trigonal Al₄N₃P [#156]
functional: HSE06
density of states within about 0.2 eV of the Fermi energy: 0.018 states/eV per atom
Hill shear modulus: 88.89 GPa
Young's modulus (Voigt–Reuss–Hill average): 225.1 GPa
elastic stiffness c11: 290.1 GPa
elastic stiffness c12: 92.74 GPa
elastic stiffness c13: 92.48 GPa

tetragonal BaAlAgGe₂ [#119], constrained to the BaMgAgGe₂ lattice
functional: HISS+SOC
density of states within about 0.2 eV of the Fermi energy: 0.199 states/eV per atom

B2 NiAl [Pm-3m], -1% uniaxial strain along [110]
functional: LDA
density of states within about 0.2 eV of the Fermi energy: 0.394 states/eV per atom
mean magnitude of the group velocity on the Fermi surface: 7.277 10⁵ m/s
total energy per atom referenced to zero strain: 1.007 meV per atom
uniaxial normal stress (compression negative): -2.691 GPa

NiAu2In [P4/mmm]
functional: vdW-DF2
remark: doubtful: it relaxed to a cell whose proportions differ from the given one's by over 8%
density of states within about 0.2 eV of the Fermi energy: 0.733 states/eV per atom
mean magnitude of the group velocity on the Fermi surface: 4.475 10⁵ m/s

PbSiGe2 [Pmm2]
functional: GAM
density of states within about 0.2 eV of the Fermi energy: 0.093 states/eV per atom
Hill shear modulus: 31.75 GPa
Young's modulus (Voigt–Reuss–Hill average): 76.74 GPa
Poisson's ratio (Voigt–Reuss–Hill average): 0.208
isotropic aggregate V_P: 3.923 km s⁻¹
v_t (polycrystal): 2.381 km s⁻¹

CaRu2Al3 [P4/mmm]
functional: WC
density of states within about 0.2 eV of the Fermi energy: 0.569 states/eV per atom

orthorhombic TaCuGaAl [#47]
functional: N12
density of states within about 0.2 eV of the Fermi energy: 0.234 states/eV per atom
mean magnitude of the group velocity on the Fermi surface: 6.977 10⁵ m/s
Hill shear modulus: 95.33 GPa
Young's modulus (Voigt–Reuss–Hill average): 237.8 GPa
Drude plasma energy ħω_p averaged over directions: 5.143 eV
direction-averaged ρλ: 15.91 10⁻¹⁶ Ω m²

PdSn [P213]
functional: TM
density of states within about 0.2 eV of the Fermi energy: 0.296 states/eV per atom